Calculated properties

Formula & Space group & Case & Method & Remark & Result \\
\hline
Ta2O5 (tantalum oxide) & Cmcm, #63 & V_Ta[0] center, 42 atoms per supercell & BLYP & doubtful: the moment doesn't fit the electron count, so bands are partly filled on this k-mesh & net spin moment of the cell 1.996 μB; largest spin moment on one atom 0.520 μB \\
WRu5 intermetallic & P-62m, #189 & - & DFT (PBEsol) & - & density of states within about 0.2 eV of the Fermi level 0.762 states/eV per atom; shear modulus (Hill average) 205.3 GPa; Young's modulus (Hill average) 513.5 GPa; elastic constant C11 604.9 GPa; elastic constant C12 214.8 GPa; elastic constant C13 190.3 GPa \\
Si5C7 & Pmm2, #25 & As_Si center (site 4 of 5), substituted fraction x = 1/20 & HSEsol & - & density of states within about 0.4 eV of the Fermi level 0.098 states/eV per atom \\
SrNiCu2Ga4 intermetallic & R-3m, #166 & (10-10)-oriented surface, 4.7 Å slab & AM05 & doubtful & density of states within about 0.2 eV of the Fermi level 0.397 states/eV per atom \\
Ta2NbVO10 (tantalum niobium vanadium oxide) & Amm2, #38 & neutral vanadium self-interstitial, 28 atoms per supercell & r2SCAN meta-GGA & - & net spin moment of the cell 5 μB; largest spin moment on one atom 1.589 μB \\
Rh6SnSb (rhodium tin antimonide) & Fm-3m, #225 & In_Sn center, substituted fraction x = 1/4 & PBEsol+DMFT & - & largest lasting moment of a d shell in the paramagnet 0.089 μB; largest instantaneous moment of a d shell 1.234 μB \\
KNa2P (potassium sodium phosphide) & Pmmn, #59 & - & HSE06 hybrid DFT & - & computed smallest direct gap 0.864 eV \\
MgHf4N5 & I4/m & (100) surface, 10.6 Å film & r2SCAN meta-GGA & - & work function 2.46 eV \\
NbSiSb & P4/nmm, #129 & (1 0 0)-oriented surface, 9.1 Å slab & MACE-MPA-0 (machine-learned potential) & - & surface energy 1.43 J/m² \\
SrY4Pt4 intermetallic & C2/m, #12 & - & SG4 & doubtful: it includes the strain energy of another functional's geometry & formation energy -0.95 eV per atom \\
ScCu2Si2 (scandium copper silicide) & I4/mmm, #139 & V_Cu[0] center, 25 atoms per supercell & DFT-LDA & - & density of states within about 0.4 eV of the Fermi level 0.278 states/eV per atom \\
α-Nb2C & Pnma, #62 & Ta_Nb center (site 2 of 2), substituted fraction x = 1/16 & HSE06 hybrid DFT & - & substitution energy -0.12 eV \\